Within r2SCAN+U, colquiriite-type LiCaNiF6 is found to have a cV(298 K) of 0.854 J/g·K.